Simulation summary

We ran r2SCAN+rVV10 on a Si atom (in C6H15O3Si; bonded to 3 O, and to O of the surface) of reacted Si(OEt)4 (split into C6H15O3Si (on O) and C2H5O (on Si)) on dehydrated amorphous SiO2 surface exposing strained silicon atoms and bearing 1.4 free OH groups per square nanometer (coverage 0.69 per nm²) (remark: one small patch, and a learned potential made the glass; the surface is metastable, as it has a lower form; other products may be lower) and found that its minimum Si–O bond length is 1.62 Å, its largest bonded Si–O distance is 1.63 Å, its Si–O(surf) bond length is 1.64 Å and its vertical distance above the highest heavy atom of the adsorbate-free surface is 0.9 Å.